First-principles data

crystal, case, method, remark, result
vacant O site near the interface of SiO₂ on both polar faces of GaN, "depth 1.2 Å in a-SiO₂ from interface 1 with the Ga face (0001) of GaN, site with 1 Ga and 1 Si neighbours", DFT-HSE06, one site in one model; this method missed its lab check, transition level above valence band of GaN (+2/0) 2.33 eV; transition level below conduction band of GaN (+2/0) 0.88 eV; transition level above valence band of amorphous SiO2 (+2/0) 3.37 eV; transition level below conduction band of amorphous SiO2 (+2/0) 4.10 eV
Ga3≡N• dangling bond near the Al₂O₃/GaN(0001) interface, "distance from interface 2 1.3 Å, within GaN, (0001̄) N-face in contact with Al₂O₃", DFT-HSE06, one site in one model; this method failed its lab check on Si and SiC, transition level above valence band of GaN (0/-1) 1.35 eV; transition level below conduction band of GaN (0/-1) 1.86 eV; transition level above valence band of amorphous Al2O3 (0/-1) 2.80 eV; transition level below conduction band of amorphous Al2O3 (0/-1) 2.63 eV